Within PBEsol, P_O in Ca3Cu2O4Cl2 in I4/mmm, No. 139 (25% P doping) is found to have a density of states within about 0.4 eV of the Fermi energy of 0.326 states/eV per atom.
Within PBEsol, Ni substituting for Pd (12-fold site) in Pd5AgSi in P4/mmm (1 in 20) is found to have a density of states within about 0.4 eV of the Fermi energy of 0.678 states/eV per atom.
Within r2SCAN-L, A15 V3Pd in Pm-3n, No. 223 is found to have a density of states within about 0.4 eV of the Fermi energy of 1.348 states/eV per atom.
N substituting for Ge (site 3 of 6) in Sn3Ge3Si in Cm (8.33% N) was studied in PBEsol, where its density of states within about 0.4 eV of the Fermi energy equals 0.169 states/eV per atom.